Formula  Symmetry  Case  Method  Remark  Result
Ba₃SrCa₂W₂O₁₂  #1  electron carriers  r2SCAN+SOC  -  Seebeck coefficient at 900 K (doping 1e+18 per cm³) -739 μV/K; Seebeck coefficient at 900 K (doping 1e+19 per cm³) -540 μV/K; Seebeck coefficient at 900 K (doping 1e+20 per cm³) -343 μV/K; Seebeck coefficient at 900 K (doping 1e+21 per cm³) -150 μV/K
AlSiCN  P3m1  holes  HSE06+SOC  -  Seebeck coefficient at 900 K (doping 1e+18 per cm³) 737 μV/K; Seebeck coefficient at 900 K (doping 1e+19 per cm³) 538 μV/K; Seebeck coefficient at 900 K (doping 1e+20 per cm³) 341 μV/K; Seebeck coefficient at 900 K (doping 1e+21 per cm³) 153 μV/K
AgInS₂  #166  electron carriers  HSE06+SOC  -  Seebeck coefficient at 900 K (doping 1e+18 per cm³) -313 μV/K; Seebeck coefficient at 900 K (doping 1e+19 per cm³) -380 μV/K; Seebeck coefficient at 900 K (doping 1e+20 per cm³) -196 μV/K
Ba₃SnP₃  #14  electron carriers  r2SCAN+SOC  The undoped crystal's own electrons and holes change the coefficient by 10 μV/K or more up to 10¹⁸ per cm³ at 900 K, and the second set's often at heavier doping and lower temperature too. Those values hang on the gap, and on giving electrons and holes the same relaxation time. r2SCAN usually makes a gap too narrow. HSE06 gives these bands a gap of 1.37 eV  Seebeck coefficient at 900 K (doping 1e+18 per cm³) -437 μV/K; Seebeck coefficient at 900 K (doping 1e+19 per cm³) -493 μV/K; Seebeck coefficient at 900 K (doping 1e+20 per cm³) -301 μV/K; Seebeck coefficient at 900 K (doping 1e+21 per cm³) -124 μV/K
AgZn₂GaSe₄  #121  electron carriers  r2SCAN+SOC  -  Seebeck coefficient at 900 K (doping 1e+18 per cm³) -368 μV/K; Seebeck coefficient at 900 K (doping 1e+19 per cm³) -185 μV/K; Seebeck coefficient at 900 K (doping 1e+20 per cm³) -64 μV/K
LaTiSbO₆  #149  holes  r2SCAN+SOC  The holes are so heavy that they may hop rather than move in bands, which the calculation assumes  Seebeck coefficient at 900 K (doping 1e+18 per cm³) 908 μV/K; Seebeck coefficient at 900 K (doping 1e+19 per cm³) 710 μV/K; Seebeck coefficient at 900 K (doping 1e+20 per cm³) 511 μV/K; Seebeck coefficient at 900 K (doping 1e+21 per cm³) 313 μV/K
GaAlSbAs  #160  electron carriers  r2SCAN+SOC  The undoped crystal's own electrons and holes change the coefficient by 10 μV/K or more up to 10¹⁹ per cm³ at 300 K, up to 10¹⁹ at 600 K and up to 10¹⁹ at 900 K, and the second set's often at heavier doping and lower temperature too. Those values hang on the gap, and on giving electrons and holes the same relaxation time. r2SCAN usually makes a gap too narrow. HSE06 gives these bands a gap of 0.04 eV; Its coefficient falls faster with doping than any band allows, so the sums have failed  Seebeck coefficient at 900 K (doping 1e+18 per cm³) -41 μV/K; Seebeck coefficient at 900 K (doping 1e+19 per cm³) -67 μV/K; Seebeck coefficient at 900 K (doping 1e+20 per cm³) -85 μV/K
trechmannite AgAsS₂  -  holes  HSE06+SOC  -  Seebeck coefficient at 900 K (doping 1e+18 per cm³) 793 μV/K; Seebeck coefficient at 900 K (doping 1e+19 per cm³) 594 μV/K; Seebeck coefficient at 900 K (doping 1e+20 per cm³) 396 μV/K; Seebeck coefficient at 900 K (doping 1e+21 per cm³) 195 μV/K
InOF  #70  holes  HSE06+SOC  -  Seebeck coefficient at 900 K (doping 1e+18 per cm³) 761 μV/K; Seebeck coefficient at 900 K (doping 1e+19 per cm³) 563 μV/K; Seebeck coefficient at 900 K (doping 1e+20 per cm³) 370 μV/K; Seebeck coefficient at 900 K (doping 1e+21 per cm³) 198 μV/K
BPS₄  #23  holes  HSE06+SOC  -  Seebeck coefficient at 900 K (doping 1e+18 per cm³) 755 μV/K; Seebeck coefficient at 900 K (doping 1e+19 per cm³) 557 μV/K; Seebeck coefficient at 900 K (doping 1e+20 per cm³) 359 μV/K; Seebeck coefficient at 900 K (doping 1e+21 per cm³) 164 μV/K
AgCu₃In₄Te₈  #1  holes  HSE06+SOC  -  Seebeck coefficient at 900 K (doping 1e+18 per cm³) 499 μV/K; Seebeck coefficient at 900 K (doping 1e+19 per cm³) 393 μV/K; Seebeck coefficient at 900 K (doping 1e+20 per cm³) 208 μV/K; Seebeck coefficient at 900 K (doping 1e+21 per cm³) 75 μV/K
NbSeCl₃  #13  electron carriers  r2SCAN+SOC  The undoped crystal's own electrons and holes change the coefficient by 10 μV/K or more up to 10¹⁹ per cm³ at 900 K, and the second set's often at heavier doping and lower temperature too. Those values hang on the gap, and on giving electrons and holes the same relaxation time. r2SCAN usually makes a gap too narrow. HSE06 gives these bands a gap of 1.81 eV  Seebeck coefficient at 900 K (doping 1e+18 per cm³) -374 μV/K; Seebeck coefficient at 900 K (doping 1e+19 per cm³) -518 μV/K; Seebeck coefficient at 900 K (doping 1e+20 per cm³) -330 μV/K; Seebeck coefficient at 900 K (doping 1e+21 per cm³) -136 μV/K
Hf₂Se₃S₃  #6  holes  HSE06+SOC  -  Seebeck coefficient at 900 K (doping 1e+18 per cm³) 590 μV/K; Seebeck coefficient at 900 K (doping 1e+19 per cm³) 404 μV/K; Seebeck coefficient at 900 K (doping 1e+20 per cm³) 211 μV/K; Seebeck coefficient at 900 K (doping 1e+21 per cm³) 68 μV/K
Na2BeB2O5  C2/c  electrons  r2SCAN+SOC  -  Seebeck coefficient at 900 K (doping 1e+18 per cm³) -563 μV/K; Seebeck coefficient at 900 K (doping 1e+19 per cm³) -366 μV/K; Seebeck coefficient at 900 K (doping 1e+20 per cm³) -180 μV/K
CsLaCdTe₃  #63  electron carriers  r2SCAN+SOC  -  Seebeck coefficient at 900 K (doping 1e+18 per cm³) -659 μV/K; Seebeck coefficient at 900 K (doping 1e+19 per cm³) -461 μV/K; Seebeck coefficient at 900 K (doping 1e+20 per cm³) -267 μV/K; Seebeck coefficient at 900 K (doping 1e+21 per cm³) -108 μV/K
SrBiO₂(NO₃)  #8  electron carriers  r2SCAN+SOC  -  Seebeck coefficient at 900 K (doping 1e+18 per cm³) -763 μV/K; Seebeck coefficient at 900 K (doping 1e+19 per cm³) -565 μV/K; Seebeck coefficient at 900 K (doping 1e+20 per cm³) -366 μV/K; Seebeck coefficient at 900 K (doping 1e+21 per cm³) -170 μV/K